Simulation summary

With r2SCAN meta-GGA, we obtain for Mn at the coincidence interface of Mo(110) with N-terminated TiN(111) (one solute atom per 0.98 nm², matched at 14:13 surface cells, rotated by 0.8°, TiN strained by 0.2% and -2.7%) (remark: not checked against measurements; an idealized interface, with no sites tried inside the TiN; the fracture surfaces are metastable) a solute segregation energy to the free TiN fracture surface relative to a substitutional site in bulk Mo (negative if bound) of -2.22 eV.